Within DFT (PBEsol), PbCaTi2O6 [R3m] (remark: doubtful) is found to have an electron effective mass of 1.26 m_0.
Within r2SCAN+D4, SrHgO2 [No. 62] is found to have an electron effective mass of 0.38 m_0.
ordered Hf0.25Ti0.75O2 [No. 47] was studied in TPSS, where its electron effective mass equals 0.96 m_0.
Within GFN1-xTB (tight binding), GeSi2N4 [No. 6] is found to have an electron effective mass of 0.89 m_0.
Within DFT (PBE), MoSTe [No. 160] (pressurized to 1 GPa) (remark: doubtful: the gap is so narrow that the bands may be inverted) is found to have an electron effective mass of 0.55 m_0.
GeTeO4 [No. 65] (pressurized to 20 GPa) was studied in DFT (PBE), where its electron effective mass equals 0.81 m_0.
GeSi2O6 [C2] (+3% biaxial strain in the (001) plane) was studied in DFT (PBE), where its electron effective mass equals 0.57 m_0.
ordered Mg0.4Cd0.6Se0.2Te0.8 [No. 8] (cell parameters taken from Mg2Zn3SeTe4) was studied in mBJ, where its electron effective mass equals 0.22 m_0.